Calculated properties

With GGA-PBE, we obtain for B$_{2}$AsSb (P$\bar{4}$m2) (biaxial ε$_{∥}$ = +1%, (001) plane) a calculated E$_{g}$ (direct) of 0.900 eV.